Crystal & Symmetry & Functional & net magnetization [Bohr magnetons per atom] \\
\hline
CuSnF₆ & No. 2 & DFT (r2SCAN) & 0.00 \\
MnRhBi₃ & No. 65 & r2SCAN+rVV10 & 0.00 \\